First-principles data

With DFT (r2SCAN), we obtain for centrosymmetric orthorhombic (Pbcn) HfO$_2$ with Ni dopants on 6.25% of the metal sites and dopant-compensating vacancies on 3.12% of the O sites (fully relaxed, single Hf$_{30}$Ni$_2$O$_{62}$ SQS) (remark: not checked against measurements) a shortest edge of the pseudocubic cell of 4.923 Å, a middle edge of the pseudocubic cell of 5.209 Å and a longest edge of the pseudocubic cell of 5.686 Å.
Calculations on tricarbonyl(trimethylenemethane)ruthenium adsorbed on a full inhibitor layer of benzenethiol (bound by PhSH → C6H5* + S* + ½ H2; 1.9 per nm²), less one molecule per cell, on pristine Ru(0001) (A = 1.57 nm², P = 10 Pa) with transition-state theory on rev-vdW-DF2//r2SCAN+rVV10 (remark: not checked against measurements; with estimated vibrations) yield a log10 of the equilibrium fractional coverage by the intact molecule, ignoring reactions (250 °C) of 0.0.
Calculations on the reaction CO2* → CO* + O* on Si-terminated CoSi2(111) precovered with 3.6 CO per nm² (cell cross-section 1.12 nm^2) with harmonic transition-state theory on optB88-vdW//rev-vdW-DF2 (remark: the same calculation in rev-vdW-DF2 missed its lab check on clean surfaces' barriers; any barrier to entering the layer is left out) yield a log10 of the reaction probability per collision from the gas (300 °C, if the layer doesn't block it) of -2.0.
With r2SCAN+rVV10, we obtain for the band of the umbrella of CH3 bonded to N (3 modes per cell) at the reacting site after the step O-H* + Hf(NEtMe)4 → O-Hf(NEtMe)3* + HNEtMe on amorphous SiO2 with 4.1 OH per nm² (1.5 nm² cell) (remark: not checked against measurements; one small patch, and a learned potential made the glass; the product may have lower forms) an infrared intensity (per cell, field normal to the surface) of 1.1 km/mol.
With B3LYP-D4/C-PCM, we obtain for the first intermediate in the aqueous cleavage of the Si-N bond of Si(NH2)2F-NHSiH3 (a cluster model of silicon nitride) by HO2⁻ (keeping its O-O bond) (3 further explicit waters, etchant at 1 mol/L, associative path; at this point: adduct) a Si-N distance (bond to the leaving group) of 1.752 Å, a Si-O distance (new bond) of 1.839 Å and an angle between the new bond and the bond to the leaving group of 86 degrees.
With harmonic transition-state theory on r2SCAN+rVV10//rev-vdW-DF2, we obtain for MoOCl$_4$* dissociation to MoOCl$_3$* + Cl* on O/Mo(110) with 10.7 O atoms/nm² (cell cross-section 1.12 nm^2) (remark: the same calculation in rev-vdW-DF2 missed its lab check on clean surfaces' barriers; the layer rearranges into a higher form than its reference, and a lower one may exist; a pose with a barely broken bond is lower; an adsorbed state may be short-lived; it may split as it lands; the layer has a lower arrangement that the search missed; the barrier may be far too high, as the path may not begin at the reactant's lowest pose; a lower path, on which other bonds change too, may exist; may be too fast, as any rise to the separated fragments isn't counted) a log10 of the forward rate constant in s⁻¹ (200 °C) of 4.4, a log10 of the forward rate constant in s⁻¹ (300 °C) of 5.8 and a log10 of the forward rate constant in s⁻¹ (400 °C) of 6.7.
With r2SCAN+rVV10, we obtain for a Pca2_1 ZrO$_2$ (001) slab in vacuum (6 cation layers) (polar axis c, 1×2 cell, with 2 × (OH⁻ added on the positive face and H⁺ added on the negative face), doped with 1 Al for Zr and 1 interstitial H per 53 Å² cell, dopants in the outermost cation layer at the polarization's negative face) (remark: not checked against measurements) a solution energy (taking up corundum and H2O and giving off monoclinic ZrO2) of -0.823 eV per Al.
Calculations on the gas-phase dissociation SnMe3(NEt2) → SnMe3 + NEt2 with ωB97M-V//ωB97X-D3(BJ) (remark: not checked against measurements) yield a bond dissociation energy at 0 K of 2.70 eV.
With optB88-vdW//rev-vdW-DF2, we obtain for the reaction N(CH3)2* → CH3NCH2* + H* on Hf/N-terminated HfN(100) (remark: the same calculation in rev-vdW-DF2 missed its lab check; the program warned about an electronic state; the barrier may be too low, as DFT didn't follow the whole path) an activation barrier from the adsorbed reactant of 0.78 eV.
Calculations on atomic N on Ni(111) with RPBE//rev-vdW-DF2 (remark: the same calculation in rev-vdW-DF2 missed its lab check) yield a formation energy (against NH3(g) and H2(g)) of 1.01 eV.
Calculations on Ge–H bond oxidation in GeH(GeH$_3$)$_2$-H (germanium cluster model) by aqueous H$_2$O$_2$ (concerted oxidation with 4 additional explicit waters, etchant concentration 1 mol L⁻¹) with ωB97M-V/C-PCM//B3LYP-D4 (remark: this method missed its lab check) yield a Gibbs energy of the reactant complex relative to the separated reactants (25 °C) of 44.2 kJ/mol and a Gibbs energy of the product complex relative to the separated reactants (25 °C) of -320.4 kJ/mol.
Calculations on the step in which adsorbed CHCHCHCHCHO and adsorbed O react to give adsorbed CHCHCHCHCO and adsorbed OH on Rh(111) with harmonic transition-state theory on RPBE//rev-vdW-DF2 (remark: a lower path, on which other bonds change too, may exist) yield a log10 of the forward rate constant in s⁻¹ (200 °C, per site at unit coverages) of -3.2, a log10 of the forward rate constant in s⁻¹ (300 °C, per site at unit coverages) of -0.3, a log10 of the forward rate constant in s⁻¹ (400 °C, per site at unit coverages) of 1.8 and a log10 of the backward rate constant in s⁻¹ (300 °C, per site at unit coverages) of -2.4.
With r2SCAN + a Boltzmann size-effect model, we obtain for GaLi$_2$Rh (#216) (single-crystalline, (111) top surface, in-plane current with I ⟂ [10$\bar{1}$], specularity parameter p = 0 at all surfaces) (remark: not checked against measurements; its bulk resistivity comes from a calculation that missed its lab check) a square-wire resistivity at 295 K (5 nm wide) of 25.9 μΩ cm, a square-wire resistivity at 295 K (10 nm wide) of 16.8 μΩ cm and a square-wire resistivity at 295 K (20 nm wide) of 12.2 μΩ cm.
With RPBE//r2SCAN+rVV10, we obtain for the ligand transfer F* + Al(CH3)3 → CH3* + AlF(CH3)2, which hands CH3 to a top Sn atom (originally bonded to 6 F) on SnF4(001) (1.65 nm² cell) (remark: r2SCAN+rVV10 missed its lab check on barriers; a higher saddle may lie on the way; a lower path may exist) a transition-state energy (relative to the separated reactants) of 0.83 eV, a reverse barrier (from the adsorbed products) of 2.84 eV and an overall barrier (largest rise from any state to a later one, desorption included) of 0.83 eV.
Calculations on an interstitial palladium atom in 4H-CSi (most stable configuration on the diffusion path) with DFT (PBEsol) (remark: a rival form or path lies close; not checked against measurements) yield a lowest principal value of the elastic dipole (positive if it expands the crystal) (charge 0) of 17.9 eV, a middle principal value of the elastic dipole (positive if it expands the crystal) (charge 0) of 26.5 eV and a highest principal value of the elastic dipole (positive if it expands the crystal) (charge 0) of 36.8 eV.
Calculations on the metal atom (of those within 4 Å) whose 1s level changes most at interstitial H (charge +1) in amorphous InGaZnO$_4$ with a low mass density of 4.75 g cm⁻³ with LAK ΔSCF on r2SCAN geometries (remark: not checked against measurements; a learned potential made the glass; some sites aren't minima in HSE06; some sites include a lasting rearrangement of the glass) yield a scatter (1σ) of the core-level Zn 2p binding-energy shift (over 11 sites where that is Zn) of 0.32 eV.
With DFT-LDA, we obtain for polar orthorhombic (Pca21) Hf0.5Zr0.5O2 with La on 6.25% of the cation sites and compensating vacancies on 1.56% of the O sites ((001) film at +3% biaxial strain, one quasi-random Hf15Zr15La2O63 cell, lowest unconstrained path found for polarization reversal in 32 formula units) (remark: not checked against measurements) a switching barrier of 34.2 meV per formula unit.
With HSE06 on r2SCAN geometries, we obtain for an In atom (neighbours O at 2.16, 2.16, 2.20, 2.23, 2.27 and 2.27 Å; nearest metal In at 3.12 Å; 5.22 Å from the defect) at an O vacancy (charge +1; the missing O was bonded to 4 In; nearest metals In at 2.1 Å, In at 2.1 Å, In at 2.4 Å, In at 2.4 Å and Ga at 3.8 Å) in amorphous In-Ga mixed oxide with a molar In-to-Ga ratio of 2:1 (remark: a learned potential made the glass; it may ionize in a larger cell) a net s spin on the atom (in its PAW sphere) of 0.002 electrons, a net p spin on the atom (in its PAW sphere) of 0.001 electrons and a net d spin on the atom (in its PAW sphere) of 0.000 electrons.
With r2SCAN+rVV10, we obtain for a Pca2_1 HfO$_2$ (111) slab in vacuum (5 cation layers) ([001] polar axis, 1 N per 45 Å² cell replacing O on the positive side, each paired with one H⁺ added to the negative side) (remark: not checked against measurements; sensitive to the arrangement of H; the k-mesh can miss a band edge) an electron affinity (from the bulk band edge, polarization's positive face) of 1.91 eV and an electron affinity (from the bulk band edge, polarization's negative face) of 1.53 eV.
Calculations on a vacancy of N next to interstitial H in β-Si3N4 (P63/m) (charge -3, Cs symmetry, local vibrational mode: the highest of 2, mainly a stretch of Si-H) with DFT (r2SCAN) yield a share of the mode's kinetic energy (on the defect's H) of 0.97, a share of the mode's kinetic energy (on a Si 1.56 Å from the defect's H) of 0.02 and an angle of the motion from the c axis (for the defect's H) of 90 degrees.
Calculations on IrGa2 (Cmcm) (r2SCAN structure, axes a < c < b) with PBEsol + Boltzmann transport with a constant relaxation time (remark: the same calculation in r2SCAN missed its lab check on Hall coefficients for a constant mean free path; the mean Hall coefficient's sign depends on the scattering that is assumed; so anisotropic that a polycrystal's value can lie far from the mean) yield an ordinary weak-field Hall coefficient at 295 K (negative if electron-like) (field along a) of -6.21 ×10⁻¹⁰ m³/C, an ordinary weak-field Hall coefficient at 295 K (negative if electron-like) (field along b) of 3.02 ×10⁻¹⁰ m³/C, an ordinary weak-field Hall coefficient at 295 K (negative if electron-like) (field along c) of 2.76 ×10⁻¹⁰ m³/C and an ordinary weak-field Hall coefficient at 295 K (negative if electron-like) (averaged over directions) of -0.143 ×10⁻¹⁰ m³/C.
Calculations on the ligand transfer F* + GeCl4 → Cl* + GeFCl3, which hands Cl to a top Ga atom (originally bonded to 3 F and 2 O) on fluorinated β-Ga2O3(010), with 11.6 F per nm² (1.37 nm² cell) with ωB97M-V//r2SCAN+rVV10 (remark: not checked against measurements; the ligand ends on another atom; the surface is metastable, as it has a lower form) yield a reaction energy (from the separated reactants to the separated products) of -0.27 eV and a desorption energy of the gaseous product of 0.33 eV.
With LAK on r2SCAN geometries, we obtain for an O atom (bonded to 3 Ga; to 2 Ga without the defect; 2.62 Å from the defect) at an O vacancy holding one H (charge +1; as H on metal; the missing O was bonded to 3 Ga; nearest metals Ga at 1.8 Å, Ga at 2.0 Å, Ga at 2.0 Å, Zn at 3.2 Å and Ga at 3.4 Å) in amorphous Ga-Zn mixed oxide with a molar Ga-to-Zn ratio of 5:1 (remark: such values missed their lab check; a learned potential made the glass; includes a lasting rearrangement of the glass) a quadrupole coupling C_Q of ¹⁷O of 4.86 MHz.
With a collision-limit estimate on ωB97M-V//PBE0-D3(BJ), we obtain for the gas-phase reaction [In(OEt)3]2 → 2 In(OEt)3 (remark: not checked against measurements) a log10 of an upper bound on the high-pressure rate constant in s⁻¹ (200 °C) of -5.2, a log10 of an upper bound on the high-pressure rate constant in s⁻¹ (300 °C) of -0.6 and a log10 of an upper bound on the high-pressure rate constant in s⁻¹ (400 °C) of 2.5.
With B2GP-PLYP-D3(BJ)//ωB97X-D3(BJ), we obtain for electron-impact ion-pair formation from gas-phase Mg(CF$_3$)Cl yielding MgCl⁺ and CF$_3$⁻ (remark: not checked against measurements) a thermochemical threshold energy at 0 K of 8.79 eV.
Calculations on an O atom (bonded to 3 In; 1.95 Å from the defect) at interstitial H (charge +1; as a hydroxyl; nearest metals In at 2.5 Å, In at 2.7 Å, Zn at 2.7 Å, In at 2.9 Å and In at 3.1 Å) in amorphous In-Ga-Zn-O (In:Ga:Zn = 10:1:1) with HSE06 on r2SCAN geometries (remark: such values missed their lab check; a learned potential made the glass) yield a quadrupole coupling C_Q of ¹⁷O of 3.31 MHz.
With HSE06 on r2SCAN geometries, we obtain for an O atom (bonded to 2 In and 2 Zn; 3.47 Å from the defect) at interstitial H (charge -1; as H on metal; nearest metals In at 1.9 Å, In at 1.9 Å, In at 3.1 Å, Zn at 3.1 Å and Zn at 3.2 Å) in amorphous In-Zn oxide (In:Zn = 1:2) (remark: such values missed their lab check; a learned potential made the glass; usually not the lowest form at this charge) a quadrupole coupling C_Q of ¹⁷O of -1.25 MHz.
With r2SCAN+rVV10, we obtain for polar orthorhombic ZrO$_2$ (space group 29) with a cation-site Sn fraction of 12.5% (fully relaxed, single Zr$_{28}$Sn$_4$O$_{64}$ SQS) a volume per cation site of 33.94 Å³ and a mean polar displacement of the anions from their fluorite sites of 0.266 Å.
Calculations on CCHCHCHCHC(a) → CHCHCHCHC(a) + C(a) on the iridium (111) surface with rev-vdW-DF2 (remark: this method missed its lab check) yield an activation barrier from the adsorbed reactant of 1.95 eV.
With scalar-relativistic CCSD(T), we obtain for a neutral Y atom interacting with a neutral Pb atom in vacuum (most stable electronic state found within the spin-unrestricted approach) (remark: unlike r2SCAN's) a net number of unpaired spins (2.6 Å apart) of 3.
Calculations on the insertion reaction AlCl3 + SiH2 → Al(SiH2Cl)Cl2 in the gas phase with ωB97X-D3(BJ) yield a Al-Cl distance (broken bond, in the product) of 3.65 Å, a Al-Cl Mayer bond order (broken bond, in the product) of 0.04, a Al-Si distance (new bond in the product) of 2.42 Å, a Al-Si Mayer bond order (new bond in the product) of 0.92, a Si-Cl distance (new bond in the product) of 2.06 Å and a Si-Cl Mayer bond order (new bond in the product) of 1.12.
Calculations on B on Ga's site next to F on N's site in wurtzite GaN (P63mc) (charge +2, Cs symmetry, local vibrational mode: the 3rd highest of 9, mostly of atoms other than the defect's B and F) with DFT (r2SCAN) yield a share of the mode's kinetic energy (on an N 1.53 Å from the defect's B, the higher in share of 2 such) of 0.34, a share of the mode's kinetic energy (on an N 1.53 Å from the defect's B, the lower in share of 2 such) of 0.30 and a share of the mode's kinetic energy (on an N 1.52 Å from the defect's B) of 0.30.